Calculated properties

* Al2GaN3 (P-3m1), (10-10)-plane biaxial strain: +1.2%: PBEsol lattice constant c 7.202 Å, mass per unit volume 5.197 g/cm³, mean nearest-neighbor separation 2.037 Å, shortest bond length from Ga to its first coordination sphere 2.083 Å, longest Ga–neighbour distance in the first coordination sphere 2.114 Å, (10-10) out-of-plane strain -0.486 %